HISS run on Ba₂Cd₆BiSb (space group Amm2), with the lattice vectors of Ba₂In₆BiSb finished: electronic density of states near the Fermi level (within about 0.2 eV) = 0.215 states/eV per atom
DFT-LDA run on Cd₃MgSeTe₃ (space group R3m) finished: electron effective mass m* = 0.06 m₀
DFT (r2SCAN) run on CaNi₂SiAs (space group I4mm) finished: ρ(300 K) = 27.9 μΩ cm
CHGNet 0.3.0+D3(BJ) (machine-learned potential) run on MgBe₂SeS₂ (space group Cc), uniaxial strain ε = -2.4% along [001] finished: minimum optical phonon frequency ω_min at the Γ point (imaginary modes negative) = 47.89 cm⁻¹
PET-OMAD-S (machine-learned potential) run on Mg4Cu4Sn3Sb (space group P-43m) finished: enthalpy of formation = -0.22 eV/atom
DFT (r2SCAN) run on Hf₂Ta₃VC₄ (space group C2) finished: mass density = 12.45 g/cm³, average nearest-neighbor distance = 2.144 angstrom, unit cell dimension a = 5.321 angstrom, b = 9.816 angstrom, unit-cell edge length c = 5.321 angstrom, conventional-cell β = 106.6 deg
DFT (PBEsol) run on HfTaC₂ (space group P4/mmm) finished: Debye temperature (elastic) = 575.9 K
DFT (r2SCAN) run on ZrPtAl (space group P6₃/mmc) finished: electronic density of states near the Fermi level (within about 0.2 eV) = 0.591 states/eV per atom
AM05 run on NbCu₂ (space group Immm), with the lattice vectors of NbNi₂ finished: electronic density of states near the Fermi level (within about 0.2 eV) = 0.629 states/eV per atom, mean Fermi velocity ⟨vF⟩ = 3.765 10⁵ m/s
DFT (r2SCAN) run on InGa₃SbAs₃ (space group Amm2), external pressure of 1 GPa finished: V/N = 25.2 Å³/atom
DFT (PBEsol) run on HfZrN2O (space group I4mm) finished: C33 = 272.8 GPa, C44 = 19.29 GPa, Voigt-Reuss-Hill Poisson ratio ν_VRH = 0.383, speed of sound (longitudinal, polycrystalline) = 5.983 km/s, aggregate shear-wave velocity VS = 2.604 km/s, Debye temperature (elastic) = 338.4 K
DFT (PBEsol) run on Hf₄C₃O (space group Cmmm) finished: minimum optical phonon frequency ω_min at the Γ point (imaginary modes negative) = 125.8 cm⁻¹, electron-phonon mass enhancement parameter λ = 0.362, mean free path of electrons at 300 K = 10.79 nm